Simulation summary

- threefold-coordinated Si atom bonded to two Si and one O, close to the Al₂O₃/Si(001) interface, 0.6 Å into the Si from interface 2, the lower (001) face of Si against Al2O3, total charge 0, reaction: Si-H + H′2 → Si-H′ + HH′: r2SCAN+rVV10 (remark: one path at one site in one model; the same calculation in HSE06 missed its lab check) ETS − EIS 1.96 eV, reverse barrier 1.97 eV, reaction energy, ΔE -0.01 eV
- intact Si-O bond near the SiO₂/Si interface on the (001) face, 0.7 Å into the amorphous SiO2 from interface 1, total charge 0, reaction: Si-O + NH3 → Si-NH2 + H-O: r2SCAN+rVV10 (remark: one path at one site in one model; the bonds that change differ from those named; more than one step, with one saddle converged; not checked against measurements) ETS − EIS 2.34 eV, reverse barrier 0.70 eV
- an O vacancy near the interface of SiO2 on the polar faces of GaN, 5.5 Å into the amorphous SiO2 from interface 2, the N face, (000-1), of GaN against SiO2, total charge 0, reaction: Si-Si + H2 → Si-H + H-Si: hybrid DFT (HSE06) (remark: one path at one site in one model; may include a change elsewhere in the stack; not checked against measurements) ETS − EIS 1.92 eV, reverse barrier 3.29 eV, reaction energy, ΔE -1.37 eV
- V_O defect in the interface region of a-Y₂O₃ on a-SiO₂, 0.7 Å into the amorphous Y2O3 from interface 1, total charge 0, reaction: the O vacancy + H2 → 2 H on its cations: DFT (r2SCAN) (remark: one path at one site in one model; the H2 is bound to the site; the start is hardly a minimum; not checked against measurements) ETS − EIS 0.03 eV, reaction energy, ΔE -1.23 eV
- regular Si-O bond in the near-interface region of SiO₂ on the polar surfaces of the 4H polytype of SiC, 1.7 Å into the amorphous SiO2 from interface 1, the Si face, (0001), of 4H-SiC against SiO2, total charge 0, reaction: among the atoms of Si-O + HF, a step that breaks F-H and forms Si-F and O-H: hybrid DFT (HSE06) (remark: one path at one site in one model; a more direct path may be much lower; not checked against measurements) ETS − EIS 1.09 eV, reverse barrier 0.19 eV
- N vacancy near the pseudomorphic Al₀.₂₅Ga₀.₇₅N/GaN(0001) interface, 1.0 Å into the Al0.25Ga0.75N from interface 1, the Ga face, (0001), of GaN against Al0.25Ga0.75N, total charge +1, reaction: the N vacancy + H2 → 2 H on its cations: HISS (remark: one path at one site in one model; not checked against measurements) ETS − EIS 0.18 eV, reverse barrier 2.18 eV, reaction energy, ΔE -2.00 eV
- O vacancy near the SiO₂/Si₀.₅Ge₀.₅(001) interface, Si₀.₅Ge₀.₅ coherently strained to Si, 0.9 Å into the Si0.5Ge0.5 from interface 1, total charge 0, reaction: Si-Si + H2O → Si-OH + H-Si: RPBE (remark: one path at one site in one model; the bonds that change differ from those named; the reactants have a lower arrangement; not checked against measurements) ETS − EIS 0.44 eV, reaction energy, ΔE -0.85 eV
- an O vacancy near the interface of HfO2 on GaAs(110), 0.0 Å into the GaAs from interface 1, the upper (110) face of GaAs against HfO2, total charge +1, reaction: H in the O vacancy → the vacancy + H on a nearby anion: hybrid DFT (HSE06) (remark: one path at one site in one model; not checked against measurements) ETS − EIS 1.53 eV, reverse barrier 0.68 eV, reaction energy, ΔE 0.85 eV
- a Ge dangling bond (backed by three Ge) near the interface of GeO2 on Ge(001), 0.9 Å into the Ge from interface 1, total charge 0, reaction: among the atoms of Ge• + NH3, a step that breaks Ge-Ge and N-H and forms Ge-H and Ge-N: LC-ωPBE (remark: one path at one site in one model; a more direct path may be much lower; an end point may not be fully relaxed; may include a change elsewhere in the stack; more than one step, with one saddle converged; not checked against measurements) ETS − EIS 2.18 eV
- a Si dangling bond (backed by three O) near the interface of SiO2 on Si0.75Ge0.25(001) strained to Si, 3.6 Å into the amorphous SiO2 from interface 2, total charge 0, reaction: Si• + H2S → Si-SH + H: DFT (r2SCAN) (remark: one path at one site in one model; not checked against measurements) ETS − EIS 0.15 eV, reverse barrier 0.07 eV, reaction energy, ΔE 0.07 eV
- non-defective Hf-O bond near the HfSiO₄-on-Si(001) interface, 1.4 Å into the amorphous HfSiO4 from interface 1, the upper (001) face of Si against HfSiO4, total charge 0, reaction: Hf-O + H2 → Hf-H + H-O: HISS (remark: one path at one site in one model; not checked against measurements) ETS − EIS 2.47 eV, reverse barrier 0.20 eV, reaction energy, ΔE 2.27 eV
- near-interface Si dangling bond backed by three Si, HfO₂ on Si(001), 0.7 Å into the Si from interface 2, the lower (001) face of Si against HfO2, total charge 0, reaction: Si-H + HF → Si-F + H2: RPBE (remark: one path at one site in one model; not checked against measurements) ETS − EIS 1.48 eV, reverse barrier 2.10 eV, reaction energy, ΔE -0.62 eV
- an O vacancy near the interface of amorphous SiO2 on monolayer MoS2, 8.0 Å into the amorphous SiO2 from interface 1, total charge 0, reaction: Si-Si + H2 → Si-H + H-Si: HSE06+D3(BJ) (remark: one path at one site in one model; may include a change elsewhere in the stack; not checked against measurements) ETS − EIS 2.13 eV, reverse barrier 3.11 eV, reaction energy, ΔE -0.98 eV
- an O vacancy near the interface of amorphous Al2O3 on amorphous SiO2, 6.1 Å into the amorphous SiO2 from interface 1, total charge 0, reaction: among the atoms of Si-Si + H2O, a step that breaks O-H and forms Si-H: hybrid DFT (HSE06) (remark: one path at one site in one model; a more direct path may be much lower; may include a change elsewhere in the stack; the start is hardly a minimum; the top is that of the reactants' approach, before the bond breaks; the bond breaks after this top; not checked against measurements) ETS − EIS 0.01 eV
- N3≡Ga• dangling bond near the Si₃N₄/GaN polar-face interfaces, 0.6 Å into the GaN from interface 1, the Ga face, (0001), of GaN against Si3N4, total charge 0, reaction: Ga• + HF → Ga-F + H: RPBE (remark: one path at one site in one model; the released atom ends up bonded, not free; an end point may not be fully relaxed; more than one step, with one saddle converged; not checked against measurements) ETS − EIS 0.00 eV
- V_O defect in the vicinity of the interface between a-Al₂O₃ and the (112̄0) surface of ZnO, 5.5 Å into the ZnO from interface 1, total charge +2, reaction: H in the O vacancy + H on a nearby anion → the vacancy + H2: hybrid DFT (HSE06) (remark: one path at one site in one model; the reactants have a lower arrangement; not checked against measurements) ETS − EIS 1.24 eV, reaction energy, ΔE 0.84 eV
- three-coordinated Si defect (2 × N, 1 × O neighbors) near the interface of Si(001) with Si₂N₂O, 3.4 Å into the amorphous Si2N2O from interface 2, total charge 0, reaction: Si• + HF → Si-F + H: r2SCAN+rVV10 (remark: one path at one site in one model; the released atom ends up bonded, not free; an end point may not be fully relaxed; the climb out of an intermediate well exceeds this barrier; more than one step, with one saddle converged; the reactants have a lower arrangement; not checked against measurements) ETS − EIS 0.93 eV
- a Ga dangling bond (backed by two As and one O) near the interface of Al2O3 on cation-terminated In0.5Ga0.5As(001), 0.5 Å into the In0.5Ga0.5As from interface 2, the lower cation-terminated (001) face of In0.5Ga0.5As against Al2O3, total charge 0, reaction: among the atoms of Ga-H + H′2, a step that breaks In-H and H-H and forms Ga-H, In-O and H-H: hybrid DFT (HSE06) (remark: one path at one site in one model; a more direct path may be much lower; the reactants have a lower arrangement; not checked against measurements) ETS − EIS 0.24 eV
- an O vacancy near the interface of amorphous Hf0.5Zr0.5O2 on amorphous SiO2, 1.9 Å into the amorphous SiO2 from interface 1, total charge 0, reaction: Si-Si + H2 → Si-H + H-Si: DFT (r2SCAN) (remark: one path at one site in one model; may include a change elsewhere in the stack; not checked against measurements) ETS − EIS 2.69 eV, reverse barrier 2.08 eV, reaction energy, ΔE 0.61 eV
- N3≡Ga• dangling bond near the SiO₂/Al₀.₂₅Ga₀.₇₅N polar-face interfaces, 0.6 Å into the Al0.25Ga0.75N from interface 1, the metal face, (0001), of Al0.25Ga0.75N against SiO2, total charge 0, reaction: among the atoms of Ga• + HF, a step that breaks F-H and forms Al-F and O-H: LC-ωPBE (remark: one path at one site in one model; a more direct path may be much lower; an end point may not be fully relaxed; the start is hardly a minimum; the climb out of an intermediate well exceeds this barrier; more than one step, with one saddle converged; no saddle lies above both ends; not checked against measurements) ETS − EIS 0.00 eV
- near-interfacial oxygen vacancy in the Al₂O₃/Al₀.₂₅Ga₀.₇₅N(0001) system, 2.9 Å into the amorphous Al2O3 from interface 2, the N face, (000-1), of Al0.25Ga0.75N against Al2O3, total charge +1, reaction: H in the O vacancy → the vacancy + H on a nearby anion: hybrid DFT (HSE06) (remark: one path at one site in one model; not checked against measurements) ETS − EIS 2.34 eV, reverse barrier 0.50 eV, reaction energy, ΔE 1.84 eV
- an O vacancy near the interface of amorphous Al2O3 on β-Ga2O3(-201), 3.1 Å into the amorphous Al2O3 from interface 1, total charge +2, reaction: H in the O vacancy + H on a nearby anion → the vacancy + H2: HISS (remark: one path at one site in one model; not checked against measurements) ETS − EIS 0.18 eV, reverse barrier 0.24 eV, reaction energy, ΔE -0.06 eV
- a regular Si-O bond near the interface of orthorhombic HfO2(100) on amorphous SiO2, 0.6 Å into the amorphous SiO2 from interface 1, total charge 0, reaction: among the atoms of Si-O + H2O, a step that breaks Hf-O, Hf-O and O-H and forms Hf-O and O-H: hybrid DFT (HSE06) (remark: one path at one site in one model; a more direct path may be much lower; not checked against measurements) ETS − EIS 1.92 eV, reverse barrier 0.40 eV
- In dangling bond (back-bonded to two P and one O) near the Al₂O₃/In-terminated InP(001) interface, 0.4 Å into the InP from interface 2, the lower cation-terminated (001) face of InP against Al2O3, total charge 0, reaction: In• + HCl → In-Cl + H: RPBE (remark: one path at one site in one model; the released atom ends up bonded, not free; may include a change elsewhere in the stack; not checked against measurements) ETS − EIS 0.27 eV, reverse barrier 1.47 eV, reaction energy, ΔE -1.19 eV
- a regular Si-Si bond near the interface of SiO2 on relaxed Si0.25Ge0.75(001), 0.7 Å into the Si0.25Ge0.75 from interface 2, total charge 0, reaction: Si-Si + NH3 → Si-NH2 + H-Si: DFT (r2SCAN) (remark: one path at one site in one model; an end point may not be fully relaxed; the path dips below its start; not checked against measurements) ETS − EIS 1.85 eV, reaction energy, ΔE -0.26 eV
- a regular Al-O bond near the interface of amorphous Al2O3 on SnO(001), 0.4 Å into the amorphous Al2O3 from interface 1, total charge 0, reaction: Al-O + H2 → Al-H + H-O: r2SCAN+rVV10 (remark: one path at one site in one model; an end point may not be fully relaxed; may include a change elsewhere in the stack; not checked against measurements) ETS − EIS 0.31 eV
- an O vacancy near the interface of amorphous ZrO2 on amorphous Al2O3, 5.4 Å into the amorphous ZrO2 from interface 1, total charge +2, reaction: H in the O vacancy + H on a nearby anion → the vacancy + H2: hybrid DFT (HSE06) (remark: one path at one site in one model; not checked against measurements) ETS − EIS 0.54 eV, reverse barrier 0.54 eV, reaction energy, ΔE 0.00 eV
- •Si≡(Ge,O,Si) dangling bond near the interface of the HfO₂/SiO₂/Si₀.₅Ge₀.₅(001) stack with the Si₀.₅Ge₀.₅ strained to Si, 0.4 Å into the Si0.5Ge0.5 from interface 4, the lower (001) face of Si0.5Ge0.5 against SiO2, total charge 0, reaction: among the atoms of Si• + HF, a step that breaks Hf-F and forms Si-F: HISS (remark: one path at one site in one model; a more direct path may be much lower; the reactants have a lower arrangement; not checked against measurements) ETS − EIS 1.77 eV
- oxygen vacancy (V_O) in the vicinity of the Si₄O₅N₂/Si(001) interface, 1.3 Å into the Si from interface 2, total charge 0, reaction: Si-Si + H2 → Si-H + H-Si: hybrid DFT (HSE06) (remark: one path at one site in one model; not checked against measurements) ETS − EIS 1.05 eV, reverse barrier 1.49 eV, reaction energy, ΔE -0.44 eV
- regular aluminum–oxygen bond near the interface of Al₂O₃ on As-terminated GaAs(001), 2.7 Å into the amorphous Al2O3 from interface 1, the upper As-terminated (001) face of GaAs against Al2O3, total charge 0, reaction: Al-O + H2 → Al-H + H-O: HISS (remark: one path at one site in one model; the bonds that change differ from those named; not checked against measurements) ETS − EIS 0.99 eV, reverse barrier 0.97 eV, reaction energy, ΔE 0.02 eV
- near-interface Ge dangling bond backed by three Ge, Al₂O₃ on Ge(001), 0.6 Å into the Ge from interface 2, the lower (001) face of Ge against Al2O3, total charge -1, reaction: Ge-H + H in a bond of the channel → bare Ge + H2: hybrid DFT (HSE06) (remark: one path at one site in one model; the bonds that change differ from those named; not checked against measurements) ETS − EIS 0.65 eV
- a Ge dangling bond (backed by three Ge) near the interface of SiO2 on Ge(001), 1.1 Å into the Ge from interface 2, total charge 0, reaction: Ge• + H2O → Ge-OH + H: hybrid DFT (HSE06) (remark: one path at one site in one model; the released atom ends up bonded, not free; a higher saddle may be missing; not checked against measurements) ETS − EIS 1.86 eV, reverse barrier 0.66 eV